Computed values

Formula	Space group	Method	Mass per unit volume [g cm⁻³]	Decomposition energy (negative if stable) [meV atom⁻¹]	Crystal binding energy relative to isolated atoms [eV atom⁻¹]	DOS(E_F) [per eV per atom]
LiTaCo₂B₈	Amm2, no. 38	DFT (r2SCAN)	6.68	91	6.01	0.28